According to optB86b-vdW, In<sub>4</sub>Al<sub>3</sub>PAs<sub>6</sub> (space group R3m) has a computed E<sub>g</sub> (direct) of 0.367 eV.
At the SCAN level, WFe<sub>3</sub>Si<sub>2</sub> (space group P4/mmm) shows a density of electronic states g(E) within roughly 0.4 eV on either side of the Fermi level of 0.453 states/eV per atom.